{"formula": "Sb2Te3 (antimony telluride)", "case": "lead at the antimony position in a sheet, 12.5% Pb substitution", "xc": "DFT-HSE06", "theoretical maximum gap around the Fermi energy [eV]": 0.959, "theoretical E_gap (HOMO-LUMO) [eV]": 0.000}